First-principles data

crystal  symmetry  system  functional  remark  result
Sc4CSe3  Cmmm  -  WC  -  density of states within about 0.4 eV of the Fermi level 0.373 states/eV per atom
Ru5CuAl6  Immm  neutral O interstitial, 24-atom cell  HSE12s  -  density of states within about 0.4 eV of the Fermi level 0.248 states/eV per atom
BaZrIr  P4/nmm, no. 129  Zrᵢ⁰ defect, cell size N_atoms = 24  DFT-r2SCAN  -  density of states within about 0.4 eV of the Fermi level 0.842 states/eV per atom
Cu (copper)  Fm-3m, no. 225  -  DFT (LDA)  -  density of states within about 0.4 eV of the Fermi level 0.299 states/eV per atom
Pd₉CuIn₂  P4/mmm, no. 123  -  DFT-r2SCAN  -  density of states within about 0.4 eV of the Fermi level 0.773 states/eV per atom
CoPt₃Ni₂Si₆  P4mm, no. 99  -  AM05  -  density of states within about 0.4 eV of the Fermi level 0.278 states/eV per atom
IrAl₂O₆  P4₂/mnm, no. 136  Al_{Ir}⁰ defect, cell size N_atoms = 36  SCAN  -  density of states within about 0.4 eV of the Fermi level 0.366 states/eV per atom
ordered MoVS₁.₅Se₂.₅  Pm, no. 6  Bi_{V} defect (site 2 of 2), site fraction 1/4  r²SCAN+D3(BJ)  -  density of states within about 0.4 eV of the Fermi level 0.369 states/eV per atom; spin polarisation near the Fermi level -5.81 %; largest spin moment on one atom 1.066 μB
GdNiAl  P-62m  -  DFT-r2SCAN  -  density of states within about 0.4 eV of the Fermi level 0.673 states/eV per atom; spin polarisation near the Fermi level 3.53 %; largest spin moment on one atom 6.891 μB
Fe2Pt5Ni3  C2/m  -  DFT-r2SCAN  -  density of states within about 0.4 eV of the Fermi level 0.728 states/eV per atom; spin polarisation near the Fermi level -50.39 %; largest spin moment on one atom 3.335 μB
Fe₃Ga  Pm-3n, no. 223  Mn_{Fe} defect, site fraction 1/24  r²SCAN+rVV10  -  density of states within about 0.4 eV of the Fermi level 0.601 states/eV per atom; spin polarisation near the Fermi level -34.23 %; net spin moment of the cell 61.01 μB; largest spin moment on one atom 3.171 μB
Hf₃Zr₂TaN₆  P3m1, no. 156  S_{N} defect (site 5 of 6), site fraction 1/24  DFT-PBEsol  -  density of states within about 0.4 eV of the Fermi level 0.283 states/eV per atom
V₃Ru₅  Pbam, no. 55  Hf_{V} defect (8-fold site), site fraction 1/12  MS-B86bl  -  density of states within about 0.4 eV of the Fermi level 0.551 states/eV per atom
gamma′-TaCo₃  -  Be_{Co} defect, site fraction 1/24  DFT-PBEsol  -  density of states within about 0.4 eV of the Fermi level 1.018 states/eV per atom
Ru₂Ta₂C₃  P-1, no. 2  -  DFT (LDA)  -  density of states within about 0.4 eV of the Fermi level 0.400 states/eV per atom
TaCo  P6₃/mmc, no. 194  Co_{Ta}⁰ defect (16-fold site), cell size N_atoms = 36  DFT-PBEsol  -  density of states within about 0.4 eV of the Fermi level 1.138 states/eV per atom
Ba₂CuGe₃  Fmmm, no. 69  Cu_{Ge}⁰ defect (site 1 of 2), cell size N_atoms = 24  HSE12  -  density of states within about 0.4 eV of the Fermi level 0.317 states/eV per atom
Zr₅Ge₃N  P6₃/mcm, no. 193  Zr_{Ge}⁰ defect, cell size N_atoms = 36  r²SCAN+SOC  -  density of states within about 0.4 eV of the Fermi level 0.469 states/eV per atom
Ir₂RhGa₄  I4/mmm, no. 139  Hᵢ⁰ defect, cell size N_atoms = 28  HISS  -  density of states within about 0.4 eV of the Fermi level 0.286 states/eV per atom
TbCoC  P42/mmc  Y substituting for Tb, 25% Y  HSE12s  doubtful: the cell isn't fully relaxed  density of states within about 0.4 eV of the Fermi level 0.241 states/eV per atom; spin polarisation near the Fermi level -30.99 %; net spin moment of the cell 26.48 μB; largest spin moment on one atom 5.974 μB
Fe₅Si₃  Im-3m, no. 229  Mn_{Fe} defect (next to 8 Fe), with 10% manganese  rev-vdW-DF2  -  density of states within about 0.4 eV of the Fermi level 0.589 states/eV per atom; spin polarisation near the Fermi level 29.34 %; net spin moment of the cell 6.873 μB; largest spin moment on one atom 2.507 μB
Hf4RhAu  P4/mmm  Ti substituting for Hf (13-fold site), 1 in 16  DFT-r2SCAN  -  density of states within about 0.4 eV of the Fermi level 0.544 states/eV per atom
PdAl₂  Fm-3m, no. 225  Sb_{Pd} defect, site fraction 1/16  optB88-vdW  doubtful  density of states within about 0.4 eV of the Fermi level 0.343 states/eV per atom
YPtPdIn  P-3m1, no. 164  Y_{In}⁰ defect (next to 6 Pd), cell size N_atoms = 32  MGGAC  -  density of states within about 0.4 eV of the Fermi level 0.501 states/eV per atom